Simulation summary

Crystal	Space group	System	Functional	Remark	Highest zone-center phonon frequency [cm⁻¹]
PtIr2	Immm, orthorhombic	-	DFT (PBEsol)	without LO-TO splitting	169
ScAlN2	P4/mmm	at 3 GPa	DFT (PBEsol)	without LO-TO splitting	643
CsHO	Cmc2_1, orthorhombic	-3% biaxial strain in the (001) plane	HSE06 hybrid DFT	without LO-TO splitting	3720
Ba3Hf2O7	I4/mmm	-1.5% biaxial strain in the (100) plane	r2SCAN meta-GGA	without LO-TO splitting	709
AlGa2InSb2As2	Cm, monoclinic	-2% uniaxial strain along [001]	r2SCAN meta-GGA	without LO-TO splitting	345
GaIn3AsSb3	Pm, monoclinic	on the lattice of In3GaPSb3	DFT (PBEsol)	without LO-TO splitting	218
Ga3CuP2Te2	P-4m2, tetragonal	-	HSE06 hybrid DFT	without LO-TO splitting	353
PbSnIn2	I-4m2, tetragonal	+2% uniaxial strain along [010]	PET-OMAD-S (machine-learned potential)	doubtful: it relaxed to a cell whose proportions differ from the given one's by over 8%; without LO-TO splitting	95
Hf2ZrGa3	Cmmm	+0.75% biaxial strain in the (001) plane	MACE-MPA-0 (machine-learned potential)	without LO-TO splitting	180
langasite-type Ca3Ga3Si2TaO14	-	-	r2SCAN+D3(BJ)	without LO-TO splitting	1002
TiSn4S4Se6	P3m1, trigonal	at 4 GPa	CHGNet 0.3.0+D3(BJ) (machine-learned potential)	without LO-TO splitting	297
SnCu2Te3	Imm2, orthorhombic	at 1.5 GPa	r2SCAN meta-GGA	without LO-TO splitting	192
Pt2S3Te	P3m1, trigonal	-	r2SCAN+D3(BJ)	without LO-TO splitting	332
MnMgTeO6	P312, trigonal	-	LDA+U	not the ground state; without LO-TO splitting	692
BaMgAg	I4/mmm	-	DFT (PBEsol)	without LO-TO splitting	215
AlPt2Mg	P4/mmm, tetragonal	on the lattice of MgAu2Al	r2SCAN meta-GGA	without LO-TO splitting	255